Computed values

a mean-field microkinetic model on RPBE//rev-vdW-DF2 (worse than guessing on published processes) gives thermal ALD of CoSi2 on Si-terminated CoSi2(111) from Co(acac)2, then SiH4 (doses: 10 Pa for 2 s then 100 Pa for 10 s, with 5 s purges, acac: acetylacetonate) (remark: this model missed its lab check; growth from the precursor alone may be false; the model has no sink for the precursor's carbon, so any that stays limits growth; saturation is unsure, as dense layers rebuild the surface; no growth of CoSi2; that may be false, as this functional puts deposition too far uphill; not yet steady) a net GPC (Co, 100 °C) of 0.00 atoms/nm² and a net GPC (Si, 100 °C) of 0.00 atoms/nm².
a mean-field microkinetic model on RPBE//rev-vdW-DF2 (worse than guessing on published processes) gives thermal ALD, film: CoSi, starting surface: CoSi(100), mixed Co/Si termination, pulse sequence: CoH(PF3)4, SiH4, H2 (doses: 10 Pa for 2 s then 100 Pa for 10 s then 100 Pa for 10 s, with 5 s purges) (remark: this model missed its lab check; growth from the precursor alone may be false; some by-products' volatility is assumed; no growth of CoSi; that may be false, as this functional puts deposition too far uphill) a net GPC (Co, 100 °C) of 0.00 atoms/nm², a net GPC (Si, 100 °C) of 0.00 atoms/nm², a net GPC (Co, 200 °C) of 0.00 atoms/nm², a net GPC (Si, 200 °C) of 0.00 atoms/nm², a net GPC (Co, 300 °C) of 0.00 atoms/nm² and a net GPC (Si, 300 °C) of 0.00 atoms/nm².
a mean-field microkinetic model on rev-vdW-DF2 (worse than guessing on published processes) gives Co deposition on an Co(0001) substrate by thermal ALD with sequential exposures to Co(CO)3(NO) and then CH3OH (doses: 10 Pa for 2 s then 100 Pa for 10 s, with 5 s purges) (remark: this model missed its lab check; may miss an oxide, with no Hubbard U; the model has no sink for the precursor's carbon, so any that stays limits growth; self-limited growth, with solid CoN (which is unstable to its elements at 300 °C, and so stands for an impure film) favoured) a net GPC (Co, 200 °C) of 0.41 atoms/nm².